Simulation summary

the gas-phase reaction MoOCl4 + SiCl(OSiH3)3 → Mo(OSi(OSiH3)3)Cl5, second reactant: a molecular model of a chloride; surface modeled: silica by transition-state theory with Eckart tunneling on PW6B95-D3(BJ)//ωB97X-D3(BJ) (remark: not checked against measurements) -> log₁₀ of the rate coefficient in cm³ molecule⁻¹ s⁻¹ at 100 °C in the high-pressure limit -31.1, log₁₀ of the rate coefficient in cm³ molecule⁻¹ s⁻¹ at 200 °C in the high-pressure limit -28.0, log₁₀ of the rate coefficient in cm³ molecule⁻¹ s⁻¹ at 300 °C in the high-pressure limit -26.0, log₁₀ of the rate coefficient in cm³ molecule⁻¹ s⁻¹ at 400 °C in the high-pressure limit -24.6